Calculated properties

crystal  system  theory  remark  change in ideal work of separation per segregant atom, Rice-Wang thermodynamic model, segregant at its most favourable site on either fracture surface (negative if embrittling) [eV]
Mg-doped Σ5 (210)[001] symmetric tilt grain boundary of bcc Mo  area per solute atom of 0.89 nm²  DFT-PBEsol  only its sign in r2SCAN was checked against measurements  -1.81